[rev-vdW-DF2] surface step CH2CH* + O* → CH2C* + OH* on the (0001) face of ruthenium (remark: this method missed its lab check): activation barrier with respect to the separately adsorbed reactants = 1.30 eV